Computed values

When Ni(iPr-amd) adsorbed on Al-terminated NiAl(100) (iPr-amd: N,N'-diisopropylacetamidinate) is calculated with rev-vdW-DF2, the shortest bond from adsorbate Ni to surface Al is 2.36 Å, the shortest bond from adsorbate Ni to surface Ni is 2.72 Å, the shortest bond from adsorbate C to surface Al is 2.18 Å, the shortest bond from adsorbate N to surface Al is 1.96 Å, the C-C bond length within the adsorbate is 1.53 Å and the Ni-N bond length within the adsorbate is 2.07 Å.